Calculated properties

beta-Ga₂O₃, Ga-site Be complexed with O-site F, charge +1, spin 1/2, on the Ga site with 4 O at a mean 1.84 Å and the O site with 3 Ga at a mean 1.91 Å, about C1 symmetry, nucleus: Ga with 4 O at 1.82 to 1.87 Å, 3.38 Å from the atom with the most spin / r2SCAN on HSE06 geometries / quadrupole coupling eQVzz/h of ⁶⁹Ga 20.7 MHz / net spin on the atom (in its Voronoi cell) -0.002 electrons
hexagonal GaN, Ga-site Cd complexed with Ga-site Ge, charge +1, spin 1/2, about C1 symmetry, nucleus: Ga with 4 N at 1.93 to 1.97 Å, 5.16 Å from the atom with the most spin / DD-PBE0 on HSE06 geometries / quadrupole coupling eQVzz/h of ⁶⁹Ga 4.14 MHz / net spin on the atom (in its Voronoi cell) 0.003 electrons